Relaxed structures from a DFT study of Ge on Si's site near the interface of HfO2/SiO2 on Si(001)

They can include metastable forms and reference structures, such as a clean host or a free molecule. Learned potentials proposed many of the starting structures, and made any amorphous part.

A periodic cell (GeH8Hf66O260Si243, charge -2), relaxed in HSE06:
578
Lattice="10.8885 10.8885 0 -10.8885 10.8885 0 1.0762 -0.3654 37.9438" pbc="T T T"
O -2.567 8.115 0.224
Si -1.414 9.257 0.248
O -8.03 13.609 0.188
O 2.864 13.617 0.188
O -2.567 19.001 0.229
Si 2.009 7.037 0.349
Si -6.85 14.73 0.289
Si 4.042 14.74 0.292
Si -1.419 20.148 0.254
Si 1.599 1.722 0.436
Si -6.78 9.388 0.424
Si 4.106 9.381 0.416
Si 1.607 12.614 0.435
Si 2.009 17.936 0.368
Si -3.68 6.968 0.494
Si -3.686 17.859 0.497
Si -1.702 3.574 0.618
Si -3.379 12.676 0.577
Si 7.516 12.683 0.57
Si -1.706 14.457 0.621
Si 0.254 8.14 1.53
Si 0.249 19.034 1.54
Si -8.053 10.939 1.627
Si 2.839 10.937 1.621
Si 3.031 5.46 1.708
Si -5.248 8.192 1.741
Si 5.637 8.195 1.743
Si -2.391 10.9 1.706
Si 8.492 10.904 1.708
Si -5.209 13.667 1.663
Si 5.683 13.669 1.658
Si 3.033 16.352 1.717
Si -2.572 5.384 1.801
Si -2.575 16.272 1.799
Si 0.104 2.763 1.863
Si 0.107 13.651 1.86
Si -1.094 6.796 2.984
Si -9.359 9.531 2.994
Si 1.531 9.53 2.985
Si -3.847 9.573 3.034
Si 7.038 9.576 3.036
Si -6.611 12.267 2.977
Si 4.28 12.267 2.972
Si -1.098 17.684 2.988
Si 1.565 4.163 3.062
Si -6.544 6.805 3.122
Si 4.341 6.803 3.116
Si 1.565 15.052 3.064
Si -1.106 1.293 3.191
Si -3.96 4.109 3.155
Si -1.101 12.18 3.187
Si -3.961 14.999 3.155
Si -2.539 2.711 4.431
Si 0.217 5.494 4.43
Si -7.974 8.194 4.379
Si -2.477 8.166 4.355
Si 2.914 8.194 4.373
Si -5.251 10.917 4.373
Si 5.636 10.92 4.375
Si -7.957 13.632 4.368
Si -2.536 13.599 4.426
Si 2.934 13.631 4.367
Si 0.216 16.383 4.431
Si -2.481 19.057 4.358
Si -5.243 5.471 4.527
Si 5.644 5.473 4.524
Si -10.629 10.838 4.487
Si 0.263 10.835 4.482
Si -6.6 9.549 5.747
Si 4.287 9.55 5.744
Si -1.154 4.099 5.759
Si 4.252 4.09 5.788
Si -3.826 6.841 5.787
Si 7.058 6.843 5.788
Si 1.569 6.854 5.765
Si -1.149 9.5 5.777
Si -9.281 12.266 5.773
Si -3.904 12.257 5.766
Si 1.609 12.264 5.771
Si 6.98 12.258 5.772
Si -1.154 14.985 5.758
Si 4.253 14.975 5.792
Si 1.569 17.739 5.77
Si -1.152 20.391 5.783
Si 0.215 2.737 7.114
Si -2.493 5.457 7.148
Si 2.91 5.483 7.116
Si -5.222 8.198 7.118
Si 0.209 8.167 7.148
Si 5.662 8.201 7.119
Si -7.933 10.915 7.142
Si -2.521 10.891 7.091
Si 2.955 10.914 7.143
Si 8.364 10.894 7.099
Si -5.249 13.627 7.119
Si 0.216 13.622 7.112
Si 5.636 13.624 7.131
Si -2.495 16.345 7.144
Si 2.911 16.367 7.121
Si 0.207 19.054 7.152
Si -1.173 1.374 8.456
Si -3.887 4.092 8.48
Si 1.56 4.128 8.467
Si -6.59 6.819 8.469
Si -1.141 6.818 8.516
Si 4.292 6.823 8.468
Si -9.316 9.541 8.478
Si 1.571 9.541 8.478
Si -3.858 9.558 8.478
Si 7.024 9.558 8.482
Si -6.573 12.281 8.501
Si -1.171 12.256 8.45
Si 4.308 12.276 8.513
Si -3.889 14.981 8.475
Si 1.558 15.011 8.471
Si -1.148 17.703 8.518
Si -2.538 2.722 9.838
Si 2.956 2.804 9.81
Si -5.241 5.454 9.841
Si 5.646 5.461 9.833
Si -7.93 8.195 9.833
Si 2.949 8.194 9.837
Si -5.19 10.929 9.841
Si 0.172 10.883 9.807
Si 11.06 10.884 9.805
Si -2.541 13.601 9.825
Si 2.943 13.682 9.825
Si 0.211 5.454 9.865
Si -2.518 8.192 9.852
Si 8.363 8.189 9.855
Si 5.692 10.922 9.852
Si 0.205 16.337 9.864
Si 1.565 1.401 11.041
Si 1.546 12.285 11.067
Si -1.198 4.1 11.179
Si 4.314 4.127 11.244
Si -3.894 6.827 11.185
Si 1.584 6.834 11.196
Si 6.978 6.832 11.191
Si 4.348 9.548 11.178
Si -6.527 9.555 11.166
Si -1.181 9.557 11.236
Si 9.705 9.553 11.232
Si -1.21 14.975 11.168
Si 1.589 17.72 11.182
Si -3.864 12.264 11.263
Si 7.023 12.264 11.264
Si 4.311 15.004 11.25
Si 0.189 2.675 12.411
Si -7.91 11.006 12.364
Si 2.964 10.993 12.383
Si 0.152 13.557 12.433
Si -2.552 5.479 12.55
Si 0.215 8.189 12.548
Si -2.564 16.353 12.528
Si 0.229 19.078 12.533
Si 2.967 5.537 12.586
Si -5.195 8.197 12.587
Si 5.669 8.191 12.61
Si -5.213 13.646 12.629
Si 5.669 13.63 12.641
Si 2.957 16.415 12.579
Si -2.553 10.871 12.668
Si 8.331 10.867 12.663
Si 1.543 4.065 13.694
Si -9.21 9.63 13.689
Si 1.654 9.627 13.71
Si 1.522 14.947 13.692
Si -1.154 17.7 13.849
Si -1.164 6.84 13.902
Si -6.612 12.243 13.901
Si -1.145 12.243 13.937
Si 4.267 12.221 13.92
Si 9.793 12.227 13.885
Si -6.627 6.942 13.99
Si 4.239 6.942 14.041
Si -3.898 15.045 14.003
Si 7.006 15.028 13.997
Si -3.871 9.492 14.103
Si 6.995 9.499 14.105
Si 0.047 5.21 15.033
Si 0.029 16.085 15.043
Si 0.579 0.212 15.111
Si 2.635 2.56 15.08
Si -2.157 2.984 15.141
Si -7.56 8.822 15.131
Si 0.531 11.086 15.124
Si 2.599 13.422 15.064
Si 3.252 8.799 15.198
Si -5.759 10.44 15.166
Si 5.09 10.412 15.208
Si -2.218 13.897 15.207
Si -5.049 5.79 15.278
Si 5.836 5.794 15.323
Si -2.655 7.864 15.443
Si 8.25 7.85 15.355
O 1.57 1.424 15.567
O -1.048 4.107 15.603
O 1.542 12.285 15.562
O -1.067 14.991 15.625
O -3.836 6.782 15.723
O 7.064 6.794 15.698
H 0.824 5.832 16.125
H 0.817 16.723 16.117
O 3.058 3.357 16.426
O 2.992 14.226 16.409
O 0.274 10.249 16.504
O 8.196 13.101 16.471
O -2.834 13.221 16.55
O 0.345 21.145 16.492
O -8.285 8.747 16.616
H -5.493 10.84 16.576
H 5.385 10.833 16.606
O 2.455 8.675 16.65
O 5.069 16.338 16.667
O 5.145 5.465 16.754
O -1.888 18.981 16.785
O -2.006 8.132 16.926
Si 1.35 20.272 17.442
Si 1.25 9.394 17.503
O 6.499 14.522 17.761
Si 7.877 13.693 17.948
O -0.87 16.768 17.917
Si 2.605 3.459 17.984
O -0.856 5.981 17.963
Si 2.556 14.301 17.973
Si -1.031 18.37 18.034
O 0.461 19.042 17.99
O 1.091 4.082 18.077
Si -3.056 13.693 18.094
O -4.357 14.651 18.1
O 1.065 14.937 18.126
Si 5.308 15.573 18.068
Si 5.33 4.828 18.231
Si -1.137 7.559 18.192
O 0.299 8.299 18.202
O -1.643 3.551 18.411
O -1.63 14.339 18.539
O 2.631 1.974 18.596
Si -0.381 4.574 18.634
O -8.937 10.31 18.622
O 1.925 10.316 18.627
O 2.591 12.826 18.589
O 3.843 15.097 18.591
O 3.842 4.291 18.655
Si -0.4 15.419 18.721
O 7.463 12.529 18.947
O -3.535 12.43 18.957
O -4.945 5.601 19.233
O 5.852 5.883 19.345
Si -8.865 11.679 19.503
Si 1.965 11.674 19.522
O -1.694 18.762 19.463
O -1.929 7.796 19.604
O 0.501 1.255 19.857
O 6.538 10.249 19.856
O 0.445 12.13 19.873
O -4.359 10.088 19.957
O -0.214 4.792 20.204
Si -3.497 11.454 20.246
Si 7.432 11.557 20.221
O -0.213 15.727 20.27
O -1.902 11.175 20.438
O 9.029 11.181 20.426
Ge -0.62 19.784 20.517
Si -4.553 5.231 20.768
O -8.015 11.49 20.848
O 2.834 11.463 20.842
Si -4.389 16.511 20.834
O -3.016 15.714 20.923
Si -0.566 1.058 21.031
O -3.123 4.552 21.044
Si -0.629 11.941 21.053
Si -1.789 8.042 21.216
Hf -5.039 8.807 21.292
Hf 5.819 9.133 21.304
O 6.7 7.17 21.427
O 5.185 15.158 21.382
O -4.564 6.696 21.463
O 5.39 4.682 21.585
O -6.905 8.198 21.642
O -0.636 8.996 21.613
O -4.011 12.093 21.621
O 6.928 12.223 21.581
O 3.038 16.667 21.639
O 3.065 5.801 21.726
O -0.878 2.445 21.848
Hf -1.233 4.506 21.817
O 4.104 8.239 21.809
O -0.989 13.331 21.864
Hf -1.258 15.412 21.909
O -1.662 6.608 22.034
O -3.146 8.596 22.024
O 1.366 18.713 22.043
O 1.469 7.817 22.097
O 2.882 14.016 22.133
Si 3.79 15.322 22.147
O 3.042 3.205 22.159
Si 3.941 4.537 22.237
O 10.871 11.084 22.287
O 0.016 11.21 22.341
Si 2.835 18.14 22.272
O -1.243 19.582 22.268
Si 2.916 7.279 22.353
O 7.241 9.609 22.581
O -5.671 10.245 22.586
O 4.93 10.549 22.584
Hf 3.172 11.919 22.746
Hf -7.747 11.911 22.763
O -1.651 17.151 22.844
O 0.356 4.811 23.112
Hf 0.604 9.31 23.145
O 0.465 15.655 23.123
Hf 7.903 7.723 23.158
Hf -3.383 6.665 23.309
O -8.421 9.973 23.308
O 2.475 9.996 23.328
Hf 0.525 20.101 23.271
O 1.536 1.875 23.534
Hf -4.381 11.643 23.542
Hf 6.576 11.615 23.469
O -6.026 12.813 23.642
O 4.917 12.864 23.648
O 1.566 12.716 23.663
O -4.45 5.021 23.814
O 3.791 15.562 23.8
Hf -0.482 1.57 23.914
O 3.887 4.71 23.886
O -2.068 4.866 23.901
Hf -0.518 12.553 23.922
O 8.394 12.86 23.936
O 3.183 18.185 23.947
O 3.25 7.33 24.008
O -5.139 7.593 23.979
O 5.864 7.673 24.031
O -2.574 12.507 24.005
O -4.156 15.843 24.023
Hf 1.876 3.873 24.106
O -1.682 14.941 24.149
Hf -6.589 9.201 24.183
Hf 4.346 9.222 24.164
Hf 1.842 14.691 24.192
O 0.507 7.838 24.649
Hf -0.492 6.042 24.699
O -0.243 10.699 24.749
Hf -0.648 16.778 24.685
O 0.473 18.673 24.686
O -2.228 7.438 24.763
O 10.631 10.658 24.76
O -4.743 10.068 24.905
O 6.091 10.152 24.937
Hf 5.289 5.925 24.974
Hf -3.352 14.34 25.032
Hf 7.459 14.464 24.965
Hf 4.989 16.795 24.971
O -2.224 18.469 24.963
O -7.22 11.169 25.091
O 3.64 11.222 25.119
O 0.111 3.054 25.205
O 0.243 13.858 25.348
O 1.352 5.477 25.404
O 6.622 12.521 25.519
O 1.256 16.347 25.463
O -4.371 12.473 25.576
Hf 4.546 13.043 25.686
Hf -6.366 13.096 25.739
O 2.665 2.984 25.803
O 2.77 13.897 25.935
O 5.577 14.892 25.915
Hf 2.171 7.302 25.95
Hf 2.033 18.151 25.989
O -7.263 8.722 26.058
O 3.689 8.775 26.058
O -5.331 14.851 26.065
O -4.247 6.293 26.319
O 3.778 6.042 26.446
O 6.657 6.306 26.494
O -2.283 9.739 26.5
O 3.675 16.882 26.47
O -1.13 5.994 26.575
O 8.578 9.817 26.582
O -1.221 16.855 26.632
Hf -0.359 10.435 26.748
Hf -4.05 10.628 26.729
Hf -2.615 7.574 26.768
Hf 10.488 10.449 26.822
Hf 6.773 10.677 26.761
O 1.44 0.779 26.885
O -2.924 3.748 26.87
Hf 8.242 7.592 26.907
O 1.27 9.116 26.866
Hf -7.904 10.453 26.926
Hf 3.016 10.465 26.935
O 1.211 20.002 26.883
O -0.961 1.489 27.049
O 1.453 11.645 26.957
O -2.94 14.585 26.978
Hf 0.916 2.722 27.103
O -0.983 12.324 27.074
Hf 0.955 13.578 27.192
O 4.732 11.746 27.368
O -6.274 11.8 27.387
O -4.392 8.82 27.579
O 6.477 8.852 27.617
Hf -4.399 15.745 27.944
Hf 6.488 15.797 27.856
O 1.902 6.877 28.021
O -0.931 7.914 28.01
O 1.884 17.759 28.067
O -0.947 18.797 28.079
O -0.509 3.925 28.183
O -3.659 11.972 28.212
O 7.255 12.04 28.209
O -0.512 14.765 28.245
O 2.243 3.772 28.253
Hf 3.365 5.486 28.411
Hf -2.036 13.353 28.395
Hf 8.854 13.409 28.369
O 2.237 14.667 28.361
O -2.878 6.155 28.523
O 4.905 14.562 28.466
Hf 3.353 16.358 28.48
O -6.022 14.547 28.587
Hf -0.938 5.87 28.712
Hf -0.952 16.706 28.745
O -2.882 16.987 28.661
O -5.703 6.399 28.823
O 5.165 6.4 28.886
Hf 0.828 8.508 28.948
O -8.143 9.671 28.878
O 2.783 9.668 28.893
O -0.279 10.307 28.877
O 10.604 10.328 28.893
Hf 0.806 19.376 28.98
Hf -5.321 12.718 29.227
Hf 5.578 12.758 29.204
O 0.922 1.88 29.388
Hf -5.145 8.33 29.391
Hf 5.724 8.325 29.409
O 0.913 12.746 29.428
O 7.289 14.371 29.409
O -3.619 14.288 29.457
O -5.536 10.453 29.675
O 5.377 10.494 29.706
O 3.709 12.392 29.91
O -7.189 12.358 29.952
Hf 2.379 3 30.149
O 0.159 6.944 30.104
O 0.165 17.804 30.14
Hf 2.351 13.858 30.229
O 2.831 5.13 30.326
O -1.643 12.714 30.302
O 9.256 12.766 30.265
O -3.538 8.207 30.389
O 7.348 8.219 30.386
O 2.895 16.005 30.39
Hf -7.342 10.332 30.537
Hf 3.574 10.361 30.545
Hf -0.013 11.35 30.584
Hf 10.886 11.39 30.585
O -1.345 4.623 30.772
O -1.356 15.484 30.813
O -6.498 8.455 30.918
O 4.401 8.491 30.944
O 0.93 9.347 30.879
O 0.919 20.233 30.888
O -5.026 13.3 31.29
O 5.85 13.379 31.256
Hf -2.968 14.089 31.411
Hf 7.924 14.128 31.38
O 1.917 0.802 31.649
O 1.951 11.72 31.642
O 1.087 3.668 31.655
O 1.075 14.575 31.707
Si -3.177 8.404 31.945
Si 7.704 8.41 31.942
O 3.548 3.417 32.014
Si -0.283 4.47 31.965
Si -0.305 15.363 32.014
O -3.804 4.918 32.107
Hf 0.275 7.85 32.109
O 3.518 14.28 32.081
O -3.823 15.777 32.114
Hf 0.264 18.734 32.122
O -1.717 7.843 32.196
O -1.723 18.744 32.2
O 2.402 7.219 32.268
O -3.418 9.946 32.346
O 7.458 9.952 32.342
O -0.993 10.951 32.311
O 9.873 10.986 32.283
O 2.393 18.098 32.288
Hf 2.53 5.192 32.411
Si -6.071 13.475 32.522
Si 4.833 13.485 32.525
Hf 2.513 16.075 32.458
O 0.367 5.8 32.593
O 7.821 12.606 32.645
O 0.345 16.693 32.645
O -7.657 9.833 32.741
O -3.04 12.587 32.698
O -4.371 7.585 32.781
O 6.518 7.579 32.776
O 3.224 9.84 32.755
Si 8.408 11.141 32.927
O 4.251 12.019 32.929
O 4.737 5.952 32.955
Hf -6.824 7.946 32.964
Hf 4.062 7.954 32.969
Si -2.458 11.117 32.954
Si -8.167 11.343 33.026
Si 2.748 11.36 33.025
O -6.686 12.035 32.957
O 4.742 16.835 32.968
O -1.068 3.576 33.105
Si -4.501 5.936 33.108
Si 6.384 5.929 33.101
O -1.079 14.459 33.148
O 0.305 8.681 33.926
O -5.479 14.192 33.867
O 5.433 14.196 33.869
O 0.295 19.584 33.934
O 1.924 11.672 34.345
O 1.904 0.753 34.356
O 2.436 5.199 34.395
O 2.447 16.09 34.432
O -3.698 5.831 34.529
O -3.698 16.718 34.524
O -2.613 10.93 34.583
O 8.265 10.96 34.556
Si -0.884 3.43 34.752
O 3.42 7.612 34.837
Si -0.889 14.312 34.789
O 3.431 18.508 34.839
O 0.629 2.871 35.137
O 0.634 13.768 35.158
O -1.251 4.896 35.316
O -1.623 7.446 35.267
O -2.069 13.369 35.323
O 8.811 13.391 35.286
O -1.622 18.329 35.271
O 3.484 2.506 35.383
Si 2.446 6.439 35.419
Si -0.124 8.113 35.354
O 3.496 13.411 35.38
Si -5.782 13.66 35.383
Si 5.117 13.676 35.388
O -1.266 15.776 35.352
Si 2.454 17.345 35.438
Si -0.128 19.008 35.36
Si 1.955 1.927 35.475
Si -2.4 6.045 35.484
O -4.68 12.45 35.531
O 6.212 12.462 35.544
Si 1.967 12.832 35.478
Si -2.409 16.934 35.491
Si -3.07 12.114 35.575
Si 7.823 12.132 35.565
O 0.943 6.965 35.745
O 0.95 17.871 35.751
O -0.078 9.198 36.603
O -5.454 14.661 36.636
O 5.439 14.678 36.641
O -0.088 20.093 36.609
O 1.868 1.236 36.943
O 2.875 5.879 36.896
O 1.884 12.125 36.938
O 2.875 16.782 36.914
O -3.023 5.99 36.988
O -3.044 16.895 36.99
O -2.762 11.658 37.091
O 8.155 11.673 37.073
H -0.137 3.644 37.242
H -5.061 9.598 37.159
H 5.829 9.591 37.152
H -0.137 14.53 37.248
O -6.791 7.894 37.907
O 4.099 7.885 37.895
